{"compound": "La₂Ir₂Pt₂P₃", "space_group": "I-4m2, No. 119", "method": "r²SCAN", "electrons per atom (filled shells, La 5d)": 2.2, "band centre from the Fermi level (filled shells, La 5d) [eV]": -3.58, "electrons per atom (filled shells, La 4f)": 0.2, "band centre from the Fermi level (filled shells, La 4f) [eV]": -2.55, "electrons per atom (filled shells, Ir 5d)": 7.8, "band centre from the Fermi level (filled shells, Ir 5d) [eV]": -3.58}
{"compound": "V₂Ni₃Si", "space_group": "R-3m, No. 166", "method": "r²SCAN", "electrons per atom (filled shells, V 3d)": 3.9, "band centre from the Fermi level (filled shells, V 3d) [eV]": -1.74, "electrons per atom (filled shells, Ni 3d)": 8.8, "band centre from the Fermi level (filled shells, Ni 3d) [eV]": -2.56, "electrons per atom (filled shells, Si 3p)": 3.2, "band centre from the Fermi level (filled shells, Si 3p) [eV]": -4.65}
{"compound": "Ti₄MoGa₃", "space_group": "I4/mmm, No. 139", "method": "r²SCAN", "electrons per atom (filled shells, Ti 3d)": 2.9, "band centre from the Fermi level (filled shells, Ti 3d) [eV]": -1.98, "electrons per atom (filled shells, Mo 4d)": 5.4, "band centre from the Fermi level (filled shells, Mo 4d) [eV]": -2.32, "electrons per atom (filled shells, Ga 4s)": 1.1, "band centre from the Fermi level (filled shells, Ga 4s) [eV]": -7.38}
{"compound": "BaSr7Mn2Ti6O24", "space_group": "Amm2", "method": "r2SCAN+U", "electrons per atom (filled shells, Ba 5p)": 5.9, "band centre from the valence band top (filled shells, Ba 5p) [eV]": -10.10, "electrons per atom (filled shells, Mn 3d)": 4.8, "band centre from the valence band top (filled shells, Mn 3d) [eV]": -4.21, "electrons per atom (filled shells, Ti 3d)": 1.9, "band centre from the valence band top (filled shells, Ti 3d) [eV]": -3.38}
{"compound": "FeAuI4", "space_group": "I-4", "method": "r2SCAN+U+rVV10", "electrons per atom (filled shells, Fe 3d)": 6.1, "band centre from the valence band top (filled shells, Fe 3d) [eV]": -5.64, "electrons per atom (filled shells, Au 5d)": 9.8, "band centre from the valence band top (filled shells, Au 5d) [eV]": -2.60, "electrons per atom (filled shells, I 5p)": 5.3, "band centre from the valence band top (filled shells, I 5p) [eV]": -2.15}
{"compound": "ZrBe₂", "space_group": "P6/mmm, No. 191", "method": "r²SCAN", "electrons per atom (filled shells, Zr 4d)": 2.8, "band centre from the Fermi level (filled shells, Zr 4d) [eV]": -1.54}
{"compound": "CdCl2·2H2O", "space_group": "C2/m", "method": "r2SCAN+rVV10", "electrons per atom (filled shells, Cl 3p)": 5.7, "band centre from the valence band top (filled shells, Cl 3p) [eV]": -1.21}
{"compound": "Rh₃Al₅", "space_group": "Cmmm, No. 65", "method": "r²SCAN", "electrons per atom (filled shells, Rh 4d)": 8.5, "band centre from the Fermi level (filled shells, Rh 4d) [eV]": -3.40, "electrons per atom (filled shells, Al 3p)": 2.1, "band centre from the Fermi level (filled shells, Al 3p) [eV]": -4.73}
{"compound": "C₇H₈N₂OS₂", "space_group": "P-1, No. 2", "method": "r2SCAN+rVV10", "electrons per atom (filled shells, C 2p)": 2.7, "band centre from the valence band top (filled shells, C 2p) [eV]": -5.66, "electrons per atom (filled shells, H 1s)": 0.6, "band centre from the valence band top (filled shells, H 1s) [eV]": -6.71, "electrons per atom (filled shells, O 2p)": 4.1, "band centre from the valence band top (filled shells, O 2p) [eV]": -6.08}
{"compound": "Zr₂PtGa₈", "space_group": "P4/mmm, No. 123", "method": "r²SCAN", "electrons per atom (filled shells, Zr 4d)": 3.3, "band centre from the Fermi level (filled shells, Zr 4d) [eV]": -2.99, "electrons per atom (filled shells, Pt 5d)": 8.9, "band centre from the Fermi level (filled shells, Pt 5d) [eV]": -4.97, "electrons per atom (filled shells, Ga 4s)": 1.1, "band centre from the Fermi level (filled shells, Ga 4s) [eV]": -7.05}
{"compound": "Ni₁₂IrGe₃", "space_group": "P4/mmm, No. 123", "method": "r²SCAN", "electrons per atom (filled shells, Ni 3d)": 8.8, "band centre from the Fermi level (filled shells, Ni 3d) [eV]": -2.15, "electrons per atom (filled shells, Ir 5d)": 8.0, "band centre from the Fermi level (filled shells, Ir 5d) [eV]": -3.60, "electrons per atom (filled shells, Ge 4s)": 1.5, "band centre from the Fermi level (filled shells, Ge 4s) [eV]": -9.93}
{"compound": "MgTi₃S₆", "space_group": "P-3m1, No. 164", "method": "r2SCAN+rVV10", "electrons per atom (filled shells, Ti 3d)": 2.7, "band centre from the Fermi level (filled shells, Ti 3d) [eV]": -3.29, "electrons per atom (filled shells, S 3p)": 4.7, "band centre from the Fermi level (filled shells, S 3p) [eV]": -3.99}
{"compound": "MgNi₅Sb", "space_group": "P4/mmm, No. 123", "method": "r²SCAN", "electrons per atom (filled shells, Ni 3d)": 9.0, "band centre from the Fermi level (filled shells, Ni 3d) [eV]": -1.74, "electrons per atom (filled shells, Sb 5s)": 1.6, "band centre from the Fermi level (filled shells, Sb 5s) [eV]": -10.27, "electrons per atom (filled shells, Sb 5p)": 3.6, "band centre from the Fermi level (filled shells, Sb 5p) [eV]": -4.17}
{"compound": "Mg₃Ga₁₁", "space_group": "Immm, No. 71", "method": "r²SCAN", "electrons per atom (filled shells, Ga 4s)": 1.2, "band centre from the Fermi level (filled shells, Ga 4s) [eV]": -6.11, "electrons per atom (filled shells, Ga 4p)": 2.2, "band centre from the Fermi level (filled shells, Ga 4p) [eV]": -4.03}
{"compound": "Ba2MgPd3As4", "space_group": "P-4m2", "method": "r²SCAN", "electrons per atom (filled shells, Ba 5p)": 6.0, "band centre from the Fermi level (filled shells, Ba 5p) [eV]": -13.31, "electrons per atom (filled shells, Pd 4d)": 9.3, "band centre from the Fermi level (filled shells, Pd 4d) [eV]": -3.10, "electrons per atom (filled shells, As 4s)": 1.8, "band centre from the Fermi level (filled shells, As 4s) [eV]": -10.90}
{"compound": "MgNiRhGe", "space_group": "F-43m, No. 216", "method": "r²SCAN", "electrons per atom (filled shells, Ge 4p)": 3.3, "band centre from the Fermi level (filled shells, Ge 4p) [eV]": -4.60}